Simulation summary

## AlGaSb2 (Cm, No. 8), (010) facet, 8.2 Å film
MACE-MPA-0 (machine-learned potential) results
surface energy γ: 0.31 J/m2

## tetragonal SiS2, As atom occupying a S lattice site, 25% As
PBE results
total spin moment per cell: 1 μB
largest local magnetic moment (spin contribution): 0.358 μB

## Pb3SnTe4 (Pm-3m, No. 221), neutral Pb-on-Sn antisite, 32-atom cell
r2SCANh results
theoretical max. energy gap near EF: 0.627 eV
theoretical electronic gap between occupied and empty levels: 0.627 eV

## δ′-NbN (P63/mmc), O substituting for N, 1 in 18
LDA results
electronic density of states near the Fermi level (within about 0.4 eV): 0.193 states/eV per atom

## Mo2SeTe3 (P3m1, No. 156)
r2SCAN+rVV10 results
theoretical max. energy gap near EF: 0.669 eV
theoretical electronic gap between occupied and empty levels: 0.669 eV

## AlInMgO4 (R3m, No. 160), neutral O self-interstitial, 28-atom cell, from the pure elements
PBEsol results
energy of formation: 1.74 eV

## Cs2NiO2 (I4/mmm)
PBE results
largest local magnetic moment (spin contribution): 1.119 μB

## Na2SeO4 (Fddd, No. 70), neutral Na-site vacancy, 28-atom cell
PBE results
total spin moment per cell: 1 μB
largest local magnetic moment (spin contribution): 0.060 μB

## α-RbC2N3, neutral N self-interstitial, 24-atom cell, from the pure elements
PBEsol results
energy of formation: 2.40 eV

## Al2Ga2AsPSb2 (Pm), neutral Al-on-Sb antisite (site 2 of 2), 32-atom cell
PBEsol results
remark: doubtful
total spin moment per cell: 0.261 μB
largest local magnetic moment (spin contribution): 0.060 μB

## InGa3Sb4 (R3m)
PBE results
volume per atom: 31.6 Å³/atom

## β-RuP4, neutral P-site vacancy (site 6 of 6), 30-atom cell, P-rich
MACE-MPA-0 (machine-learned potential) results
energy of formation: 2.18 eV

## 3C-Ag, (001) facet, 6.1 Å film
SCC-DFTB (tight binding) results
surface energy γ: 1.26 J/m2
experiment: Ag (Fm-3m): mean surface energy 1.13 J/m² (solid-vapor)

## SnGeSi (Ima2, No. 46), (100) facet, 8.2 Å film, hydrogen-capped
RPBE results
E_vac − E_CBM: 3.44 eV

## Lu2IrAgBi2 (R3m), neutral Lu-on-Ir antisite, 24-atom cell
rev-vdW-DF2 results
electronic density of states near the Fermi level (within about 0.4 eV): 0.392 states/eV per atom

## Al3BN4, nanosheet
LDA results
E_vac − E_CBM: 2.62 eV